First-principles data

trigonal AgScS₂ (P3m1, trigonal) by hybrid DFT (HSE06) -> ΔHf -1.43 eV per atom